bare Cu(110), tricarbonyl(trimethylenemethane)ruthenium adsorbed on a full inhibitor layer of (dimethylamino)trimethylsilane (bound by SiMe3(NMe2) → SiC5H14N* + ½ H2; 1.9 per nm²), less one molecule per cell,, 1.08 nm² cell
functional: transition-state theory on rev-vdW-DF2//r2SCAN+rVV10
remark: not checked against measurements; with estimated vibrations
Arrhenius E_des for intact molecular desorption at 250 °C: 1.49 eV
base-10 logarithm of the rate constant for desorption of the intact molecule in s⁻¹ at 150 °C: 0.3
base-10 logarithm of the rate constant for desorption of the intact molecule in s⁻¹ at 250 °C: 3.8
base-10 logarithm of the rate constant for desorption of the intact molecule in s⁻¹ at 350 °C: 6.0

amorphous SiO2 with 4.1 OH/nm², dicarbonyl(cyclopentadienyl)cobalt adsorbed on a full inhibitor layer of (dimethylamino)trimethylsilane (bound by SiMe3(NMe2) + H* → SiC3H9* + C2H7N; 2.8 per nm²), less one molecule per cell,, 1.45 nm² cell
functional: transition-state theory on HSE06-D3(BJ)//r2SCAN+rVV10
remark: not checked against measurements; one patch of a glass that a learned potential made; the slab has a lower form; with estimated vibrations
Arrhenius E_des for intact molecular desorption at 250 °C: 0.56 eV
base-10 logarithm of the rate constant for desorption of the intact molecule in s⁻¹ at 150 °C: 10.5
base-10 logarithm of the rate constant for desorption of the intact molecule in s⁻¹ at 250 °C: 11.8
base-10 logarithm of the rate constant for desorption of the intact molecule in s⁻¹ at 350 °C: 12.6